First-principles data

Q: What does r²SCAN give for Pt2Al3 in No. 139?
A: The theoretical band gap is 0.00 eV.

Q: What does r²SCAN give for ordered Mg0.5Cd0.5Se in No. 115?
A: The mean atomic volume is 27.5 Å3/atom.